DFT results

crystal & space group & system & functional & result \\
\hline
RhNb8 & R-3 & - & DFT-r2SCAN & net magnetic moment μ 0.00 μ_B/atom \\
RhZr3 & I-42m & no spin & DFT-r2SCAN & K0 121 GPa \\